compound & space group & system & theory & remark & surface energy [J/m²] & measured \\
\hline
(100) CuPd$_2$Sc surface & I4/mmm & thickness t = 8.0 Å & BEEF-vdW & doubtful: it includes the strain energy of another functional's geometry & 1.52 & - \\
(001) RuTa$_{11}$ surface & Immm & thickness t = 20.6 Å & PBEsol & - & 2.76 & - \\
(10$\bar{1}$0) Au$_5$Y$_3$ surface & P$\bar{6}$2m & thickness t = 6.3 Å & HSE06 & doubtful: it includes the strain energy of another functional's geometry & 1.23 & - \\
CrIrGa2 & Fm-3m & (110) surface, 4.3 Å film & PET-OMat-S (machine-learned potential) & - & 1.20 & - \\
(100) Hg$_5$S$_2$Te$_3$ surface & I$\bar{4}$m2 & thickness t = 4.4 Å & r²SCAN & doubtful: the cells may differ in a second way, such as a distortion that only some of them made, so their differences needn't come from the stated change & 0.13 & - \\
(010) Cu$_3$O$_2$F$_2$ surface & P2$_1$/c & thickness t = 6.0 Å & HSE06 & - & 0.71 & - \\
(010) laurionite-type SrHOI surface & - & thickness t = 10.5 Å & r²SCAN & - & 0.49 & - \\
(100) PdCs$_2$I$_2$Cl$_4$ surface & I4/mmm & thickness t = 16.1 Å & HSE06 & - & 0.09 & - \\
InP (indium phosphide) & P4$_2$/mnm & (100) surface, thickness t = 7.2 Å & PBEsol & - & 0.46 & InP (F-43m): surface energy = 0.86 J/m² (single crystal, (110) face, indentation bend fracture) \\
(010) Al$_4$AuPtBa$_2$ surface & Amm2 & thickness t = 8.5 Å & PBEsol & - & 1.11 & - \\
(100) W$_3$TiN$_4$ surface & Imm2 & thickness t = 7.1 Å & SevenNet-0 (machine-learned potential) & - & 1.43 & - \\
CaMnRuSi2 & I-4m2 & (100) surface, 6.0 Å film & r²SCAN & - & 1.76 & - \\
(010) Cd$_3$S$_2$Se surface & Fdd2 & thickness t = 12.5 Å & Stillinger-Weber (force field) & - & 0.85 & - \\
(11$\bar{2}$0) YLi$_2$RbCl$_6$ surface & R$\bar{3}$ & thickness t = 6.5 Å & rev-vdW-DF2 & doubtful: it includes the strain energy of another functional's geometry & 0.28 & - \\
(010) eta-Sn$_4$Au surface & Ccce & thickness t = 17.6 Å & SOGGA & doubtful: it includes the strain energy of another functional's geometry & 0.51 & - \\
Rh3Cu & R-3m & (11-20) surface, 13.3 Å film & PET-OMAD-S (machine-learned potential) & - & 2.48 & - \\